orthorhombic Na<sub>2</sub>TaNbO<sub>4</sub> (Pmma) by DFT-r2SCAN -> crystal density 7.33 g/cm³, formation energy ΔE<sub>cp</sub> relative to the most competing phases 5 meV atom⁻¹, cohesion energy 5.95 eV atom⁻¹